amorphous oxide of Ga and Zn in the atomic ratio 2:1, Ga atom (bonded to 4 O; 2.84 Å from the defect) at interstitial H (charge -1; as a hydroxyl; nearest metals Ga at 2.4 Å, Ga at 2.5 Å, Ga at 2.6 Å, Ga at 2.8 Å and Zn at 3.0 Å)
functional: LAK on r2SCAN geometries
remark: such values missed their lab check; a learned potential made the glass; metals trap two of the electrons; includes a lasting rearrangement of the glass
quadrupole interaction constant C_Q of the ⁷¹Ga nucleus: 16.9 MHz

ruthenium aluminide (RuAl) (Pm-3m), substrate-free layer, 1.12 nm thick, parallel to the (111) plane, 13 atomic layers, Al-terminated on both sides, ordered F adlayer of 6.5 atoms/nm² on the top surface, T = 300 K, transport along [10-1]
functional: RPBE on rescaled r2SCAN geometries
remark: not checked against measurements
G_ball/W: 10.5 G₀/nm
Sharvin conductance per unit area: 0.717 ×10¹⁵ S/m²
ballistic conductance per unit area relative to bulk: 0.540
(σ/τ)/(σ/τ)_bulk at equal constant τ: 0.251
ballistic conductance normalised by that of the bare film for the same transport direction: 1.02

Si dangling bond (backed by three C) with N in place of the Si near the interface of SiO2 on the polar faces of 4H-SiC (model 2), in the 4H-SiC, 0.8 Å away from interface 1 with SiO2, Si face (0001)
functional: TASK
remark: one site in one model; one charge is only metastable; the same calculation in HSE06 missed its lab check
Et − Ev (+2/+1), 4H-SiC: -0.48 eV
Et − Ev (-1/-2), 4H-SiC: 3.08 eV

shorted metal-ferroelectric-metal structure of Pca2_1 HfO2(001) with Pt(110) as top and bottom electrodes, 8 cation planes thick, fcc Pt strained to fit the film, abrupt single-domain model, polarization counted from cubic fluorite, polarized from bottom to top, with one O moved from the film's outermost layer into the electrode at the bottom interface, one per 79 Å², neutral cell
functional: PBEsol on r2SCAN+rVV10 geometries
remark: the same calculation in r2SCAN+rVV10 missed its lab check; the electrode is strained by up to 6.2%; an electrode reconstructed; the defect may be spread over several sites; includes a change in the film far from the defect
energy change on moving that oxygen atom into the electrode: 3.12 eV

4H-silicon carbide, defect pair of Al at the Si position and O at the C position, 4H host, C-sublattice h site and Si-sublattice k site, 0 charge state, spin-1/2, near-C1 symmetry
functional: DD-PBE0 on HSE06 geometries
total spin population on the Al atoms: 0.02 electrons
total spin population on the C atoms: 0.20 electrons
total spin population on the O atoms: 0.10 electrons
total spin population on the Si atoms: 0.67 electrons

amorphous Al2O3 with 7.2 OH per nm², Si atom (bonded to 2 H and 2 N) of intact adsorbed SiH2(NEt2)2, coverage 0.45 per nm²
functional: r2SCAN ΔSCF on r2SCAN+rVV10 geometries
remark: not checked against measurements; one small patch, and a learned potential made the glass; the surface is metastable, as it has a lower form
core-electron binding-energy shift, Si 2p3/2, relative to Si bonded to 2 H and 2 N in SiH2(NEt2)2 gas: 0.31 eV
initial-state part of the Si 2p3/2 shift (relative to Si bonded to 2 H and 2 N in gaseous SiH2(NEt2)2): 1.20 eV
final-state (screening) part of the Si 2p3/2 shift (relative to Si bonded to 2 H and 2 N in gaseous SiH2(NEt2)2): -0.89 eV

wurtzite ZnO (P63mc), N on O's site next to Na on Zn's site, charge +2, spin 1, about C1 symmetry, nucleus: Na with 3 O at 2.13 to 2.21 Å and 1 N at 2.77 Å, part of the defect, 2.77 Å from the atom with the most spin
functional: PBEsol on HSE06 geometries
sodium-23 electric quadrupole coupling constant eQV_zz/h: -6.09 MHz
atomic spin population (Voronoi partitioning): 0.010 electrons

titanium disilicide (TiSi2) (Cmcm), Si vacancy migration, self-diffusion, cell setting with a < c < b
functional: r2SCAN
remark: not checked against measurements; activation energies built on it missed their lab check
in-plane migration barrier, (010) plane: 0.95 eV
upper bound on the 3D migration barrier: 1.78 eV

reaction Rh(CH2CHCH2)(CO)2* → Rh(CH2CCH2)(CO)2* + H* on Si-terminated MnP-type RhSi(011) (axes b < a < c) precovered with 12.6 H per nm², 1.58 nm² surface supercell
functional: optB88-vdW//rev-vdW-DF2
remark: the same calculation in rev-vdW-DF2 missed its lab check on clean surfaces' barriers; the layer rearranges into a higher form than its reference, and a lower one may exist; the barrier may be too low, as DFT didn't follow the whole path
activation energy from the adsorbed reactant: 2.00 eV
saddle-point energy with respect to the gaseous reactant: 0.51 eV
transition-state energy relative to that on the clean surface, both referenced to the gas phase: 1.43 eV

amorphous In2O3, reaction In-O + H2S → In-SH + H-O of one molecule with one In-O bond, at one 2.12 Å bond picked for a low transition state, with the attacked In bonded to 6 O, and the leaving O to 3 In at angles of 93° and 102° to the bond, in the product
functional: r2SCAN+rVV10
remark: a learned potential made the glass; other bonds change too; the molecule falls apart with no barrier
distance between the attacked In and the leaving O: 3.83 Å
In–S distance (attacked atom to the molecule's S): 2.56 Å
separation between the incoming molecule's S and the transferred H: 2.11 Å
distance d(O–H) between the leaving and transferred atoms: 0.98 Å

isolated slab with 6 metal-atom layers built from bulk P21/c ZrO2 in the (-111) orientation, bare, Al_Zr (1) and F_O (1) per 44 Å² cell, both in the outermost cation layer
functional: PBEsol on r2SCAN+rVV10 geometries
remark: not checked against measurements
solution energy per aluminium atom from corundum and HF, releasing monoclinic ZrO2 and H2O: -0.447 eV per Al
change in E_vac(dopant side) − E_vac(far side) due to doping: 0.01 eV

magnesium oxide (MgO), defect pair of Ti at the Mg position and a Mg vacancy, charge +2, spin 1, about C2v symmetry, nucleus: Mg with 6 O at 2.06 to 2.13 Å, 2.13 Å from the atom with the most spin
functional: HSE06
remark: HSE06, which gave the structure, may spread the hole too far; the isotropic part lacks core polarization
smallest-magnitude principal value of the ²⁵Mg hyperfine tensor: 1.64 MHz
principal value of A(²⁵Mg) with the second-largest magnitude: 1.70 MHz
principal value of A(²⁵Mg) with the greatest magnitude: 1.98 MHz

heavily hafnium-doped GaN (P63mc, 2.78% of the gallium replaced, 1.2×10²¹ dopant atoms/cm³), without spin-orbit coupling, periodic arrangement of neutral dopant atoms, undoped bulk r2SCAN cell dimensions
functional: TASK on r2SCAN geometries
remark: not checked against measurements
EV(doped) − EV(undoped) with the host cores aligned: -0.077 eV
remaining spectral weight at the top of the valence band: 92 %
percentage contribution of hafnium to the valence band maximum (VBM): 0.4 %
EC(doped) − EC(undoped) with the host cores aligned: -0.042 eV
unfolded spectral weight of the conduction band minimum: 99 %
Hf contribution to the conduction band minimum: 0.6 %

A-type lanthanum oxide, defect pair of N at the O position and Si at the La position, charge +2, at a 4-fold site of O, C1 symmetry, local vibrational mode: the highest of 5, shared by the defect's N and Si
functional: HSE06 at r2SCAN's lattice
remark: its lab check passed, but had no case like this
mode frequency (harmonic): 862 cm^-1

gaseous BaF2, name: barium difluoride
functional: G0W0@ωB97X-D3(BJ)//ωB97X-D3(BJ)
remark: not checked against measurements
IE of occupied level 2, numbered from the top with degenerate levels merged: 11.7 eV
IE of occupied level 3, numbered from the top with degenerate levels merged: 12.1 eV
IE of occupied level 4, numbered from the top with degenerate levels merged: 32.1 eV

YAG (YAG) (Ia-3d), Pd at the Y position
functional: G0W0@r2SCAN + r2SCAN relaxation energies
remark: less sure for a partly filled d or f shell; an unsure finite-size correction; the carriers may be the host's own; a charge may not be stable; the host's gap may be too narrow; a doubtful quasiparticle; not converged with the cell's size; not checked against measurements
E(-3/-2) - E_VBM: 6.70 eV